compound & space group & functional & result \\
\hline
HoPdBi & F-43m & r2SCAN meta-GGA & Pugh ratio (K/G) 2.09; longitudinal sound velocity 3.68 km s⁻¹; speed of sound (transverse waves) 1.99 km s⁻¹; vm 2.22 km s⁻¹; Debye temp. 228 K; κph,min 0.50 W/mK \\
Cs₂Ga₃ & I4/mmm & r2SCAN meta-GGA & theoretical lowest direct bandgap 0.23 eV \\